| Crystal | Case | Functional | Remark | Standard Gibbs energy change at 25 °C [kJ/mol] |
|---|---|---|---|---|
| aqueous conversion of [MoO2(H2PO4)2(OH)(H2O)]⁻ (distorted octahedral, singlet, ligand bound by 2 phosphoryl O, protonated at phosphoryl O ×4) to [MoO2(HPO4)(H2PO4)(H2O)]⁻ (octahedral, singlet, ligand bound by 3 phosphoryl O, protonated at phosphoryl O ×3) | balanced by liquid water; ligand, in any protonation state: phosphate | LC-ωPBE-D3(BJ)/SMD//B3LYP-D4 with no outer waters | not checked against measurements | -3.4 |
| aqueous conversion of [Cd(H3SiO4)(H2O)5]⁺ (octahedral, singlet, ligand bound by 1 O, protonated at O ×3) to [Cd(H3SiO4)(H2O)4]⁺ (trigonal bipyramidal, singlet, ligand bound by 1 O, protonated at O ×3) | balanced by liquid water; ligand, in any protonation state: silicate | PBE0-D3(BJ)/SMD//B3LYP-D4 with no outer waters | not checked against measurements | 4.7 |
| the aqueous conversion of [Zn(HO2)(H2O)5]⁺ (octahedral, singlet, ligand bound by 1 O, protonated at O) to [Zn(HO2)(H2O)4]⁺ (trigonal bipyramidal, singlet, ligand bound by 1 O, protonated at O) | balanced by liquid water; ligand, in any protonation state: peroxide | r2SCAN-D4/SMD//B3LYP-D4 with no outer waters | not checked against measurements | 3.0 |
| aqueous conversion of [Pb(C6H4N3)(H2O)5]⁺ (roughly pentagonal pyramidal, singlet, ligand bound by 1 ring N) to [Pb(C6H4N3)(H2O)3]⁺ (seesaw, singlet, ligand bound by 1 ring N) | balanced by liquid water; ligand, in any protonation state: benzotriazole | ωB97M-V/SMD//B3LYP-D4 with no outer waters | not checked against measurements | -14.1 |
| aqueous conversion of [Cu(C2H3O2)(H2O)] (linear, singlet, ligand bound by 1 carboxyl O) to [Cu(C2H3O2)(H2O)3] (tetrahedral, singlet, ligand bound by 1 carboxyl O) | balanced by liquid water; ligand, in any protonation state: acetate | r2SCAN-D4/SMD//B3LYP-D4 with no outer waters | not checked against measurements | 28.2 |
| aqueous conversion of [Ti(C2O4)2(OH)2]²⁻ (distorted octahedral, singlet, ligand bound by 4 carboxyl O) to [TiO(C2O4)2(H2O)2]²⁻ (pentagonal bipyramidal, singlet, ligand bound by 4 carboxyl O) | balanced by liquid water; ligand, in any protonation state: oxalate | ωB97M-V/SMD//B3LYP-D4 with no outer waters | not checked against measurements | 30.7 |
| aqueous conversion of [Ta(C4H2O4)(OH)3(H2O)] (octahedral, singlet, ligand bound by 2 carboxyl O) to [Ta(C4H2O4)(OH)3(H2O)2] (octahedral, singlet, ligand bound by 1 carboxyl O) | balanced by liquid water; ligand, in any protonation state: maleate | LC-ωPBE-D3(BJ)/SMD//B3LYP-D4 with no outer waters | not checked against measurements | 22.7 |
| aqueous conversion of [In(C5H7NO4)(H2O)3]⁺ (distorted octahedral, singlet, ligand bound by 1 amine N and 2 carboxyl O) to [In(C5H7NO4)(H2O)4]⁺ (pentagonal bipyramidal, singlet, ligand bound by 1 amine N and 2 carboxyl O) | balanced by liquid water; ligand, in any protonation state: L-glutamate | r2SCAN-D4/SMD//B3LYP-D4 with no outer waters | not checked against measurements | 20.4 |
| the aqueous conversion of [AsO2(HO2)2(OH)]²⁻ (trigonal bipyramidal, singlet, ligand bound by 2 O, protonated at O ×2) to [AsO2(HO2)(O2)]²⁻ (tetrahedral, singlet, ligand bound by 2 O, protonated at O) | balanced by liquid water; ligand, in any protonation state: peroxide | ωB97M-V/SMD//B3LYP-D4 with no outer waters | not checked against measurements | 3.0 |
| aqueous conversion of [Ga(HO2)3(H2O)2] (trigonal bipyramidal, singlet, ligand bound by 3 O, protonated at O ×3) to [Ga(HO2)3(H2O)3] (octahedral, singlet, ligand bound by 3 O, protonated at O ×3) | balanced by liquid water; ligand, in any protonation state: peroxide | r2SCAN-D4/SMD//B3LYP-D4 with no outer waters | not checked against measurements | 8.8 |
| the aqueous conversion of [La(C2O4)(H2O)7]⁺ (capped square antiprismatic, singlet, ligand bound by 2 carboxyl O) to [La(C2O4)(H2O)8]⁺ (tricapped trigonal prismatic, singlet, ligand bound by 1 carboxyl O) | balanced by liquid water; ligand, in any protonation state: oxalate | LC-ωPBE-D3(BJ)/SMD//B3LYP-D4 with no outer waters | not checked against measurements | 34.4 |
| aqueous conversion of [Mn(H2PO4)(H2O)5]⁺ (octahedral, sextet, ligand bound by 1 phosphoryl O, protonated at phosphoryl O ×2) to [Mn(H2PO4)(H2O)4]⁺ (trigonal bipyramidal, sextet, ligand bound by 1 phosphoryl O, protonated at phosphoryl O ×2) | balanced by liquid water; ligand, in any protonation state: phosphate | r2SCAN-D4/SMD//B3LYP-D4 with no outer waters | not checked against measurements | 18.7 |
| aqueous conversion of [Co(C2H7NO)(OH)(H2O)3]⁺ (octahedral, quartet, ligand bound by 1 alcohol OH and 1 amine N, protonated at coordinated alcohol O) to [Co(C2H7NO)(OH)(H2O)2]⁺ (trigonal bipyramidal, quartet, ligand bound by 1 alcohol OH and 1 amine N, protonated at coordinated alcohol O) | balanced by liquid water; ligand, in any protonation state: ethanolamine | PBE0-D3(BJ)/SMD//B3LYP-D4 with no outer waters | not checked against measurements | -4.5 |
| aqueous conversion of [Cu(C6H5O7)(OH)(H2O)]²⁻ (distorted square pyramidal, doublet, ligand bound by 1 alcohol OH and 2 carboxyl O, protonated at coordinated alcohol O) to [Cu(C6H5O7)(OH)(H2O)2]²⁻ (octahedral, doublet, ligand bound by 1 alcohol OH and 2 carboxyl O, protonated at coordinated alcohol O) | balanced by liquid water; ligand, in any protonation state: citrate | r2SCAN-D4/SMD//B3LYP-D4 with no outer waters | not checked against measurements | 13.6 |
| aqueous conversion of [Zn(H2PO2)(H2O)5]⁺ (octahedral, singlet, ligand bound by 1 O) to [Zn(H2PO2)(H2O)4]⁺ (trigonal bipyramidal, singlet, ligand bound by 1 O) | balanced by liquid water; ligand, in any protonation state: hypophosphite | LC-ωPBE-D3(BJ)/SMD//B3LYP-D4 with no outer waters | not checked against measurements | 3.2 |
| aqueous conversion of [WO(C6H4O2)(C6H5O2)(OH)] (distorted octahedral, singlet, ligand bound by 3 phenolic O and 1 phenolic OH, protonated at coordinated phenolic O) to [WO(C6H4O2)(C6H5O2)(OH)(H2O)] (octahedral, singlet, ligand bound by 3 phenolic O, protonated at phenolic O) | balanced by liquid water; ligand, in any protonation state: catecholate | LC-ωPBE-D3(BJ)/SMD//B3LYP-D4 with no outer waters | not checked against measurements | 15.0 |
| the aqueous conversion of [Ta(C2H3O2)(OH)4(H2O)] (octahedral, singlet, ligand bound by 1 carboxyl O) to [Ta(C2H3O2)(OH)4] (octahedral, singlet, ligand bound by 2 carboxyl O) | balanced by liquid water; ligand, in any protonation state: acetate | ωB97M-V/SMD//B3LYP-D4 with no outer waters | not checked against measurements | 6.8 |
| the aqueous conversion of [Mn(HO2)(OH)(H2O)4] (octahedral, sextet, ligand bound by 1 O, protonated at O) to [Mn(H2O2)(OH)2(H2O)3] (octahedral, sextet, ligand bound by 1 OH, protonated at O and coordinated O) | balanced by liquid water; ligand, in any protonation state: peroxide | r2SCAN-D4/SMD//B3LYP-D4 with no outer waters | not checked against measurements | -3.1 |
| aqueous conversion of [Co(H2P2O7)(H2O)4] (octahedral, quartet, ligand bound by 2 phosphoryl O, protonated at phosphoryl O ×2) to [Co(H2P2O7)(H2O)5] (octahedral, quartet, ligand bound by 1 phosphoryl O, protonated at phosphoryl O ×2) | balanced by liquid water; ligand, in any protonation state: pyrophosphate | ωB97M-V/SMD//B3LYP-D4 with 12 explicit outer waters and a learned potential's vibrations | not checked against measurements; unsure by about 10 kJ/mol | 1.0 |
| aqueous conversion of [Hf(HPO4)(OH)3(H2O)2]⁻ (distorted octahedral, singlet, ligand bound by 1 phosphoryl O, protonated at phosphoryl O) to [Hf(HPO4)(OH)3(H2O)]⁻ (octahedral, singlet, ligand bound by 2 phosphoryl O, protonated at phosphoryl O) | balanced by liquid water; ligand, in any protonation state: phosphate | r2SCAN-D4/SMD//B3LYP-D4 with no outer waters | not checked against measurements | 8.8 |
| the aqueous conversion of [Cu(C3H3O4)(H2O)2] (distorted T-shaped, singlet, ligand bound by 1 carboxyl O, protonated at carboxyl O) to [Cu(C3H3O4)(H2O)3] (tetrahedral, singlet, ligand bound by 1 carboxyl O, protonated at carboxyl O) | balanced by liquid water; ligand, in any protonation state: malonate | PBE0-D3(BJ)/SMD//B3LYP-D4 with no outer waters | not checked against measurements | 12.5 |
| aqueous conversion of [Ca(HPO4)(H2O)7] (dodecahedral, singlet, ligand bound by 1 phosphoryl O, protonated at phosphoryl O) to [Ca(HPO4)(H2O)5] (octahedral, singlet, ligand bound by 1 phosphoryl O, protonated at phosphoryl O) | balanced by liquid water; ligand, in any protonation state: phosphate | ωB97M-V/SMD//B3LYP-D4 with no outer waters | not checked against measurements | -3.6 |
| aqueous conversion of [Ba(H2O)9]²⁺ (capped square antiprismatic, singlet) to [Ba(H2O)7]²⁺ (capped trigonal prismatic, singlet) | any H2O consumed or released counted as liquid water | ωB97M-V/SMD//B3LYP-D4 with no outer waters | not checked against measurements | 1.1 |
| aqueous conversion of [Cu(NCS)(H2O)3] (distorted tetrahedral, singlet, ligand bound by 1 N) to [Cu(NCS)(H2O)2] (T-shaped, singlet, ligand bound by 1 N) | balanced by liquid water; ligand, in any protonation state: thiocyanate | LC-ωPBE-D3(BJ)/SMD//B3LYP-D4 with no outer waters | not checked against measurements | -13.2 |